Simulation summary

[r²SCAN] Cs2PbSeSO8 (R3m, no. 160) (remark: doubtful: the cell and its end members may not have kept one structure): alloy formation enthalpy from the R-3m parent compounds Cs2PbSe2O8 and Cs2PbS2O8 = 2.951 meV per atom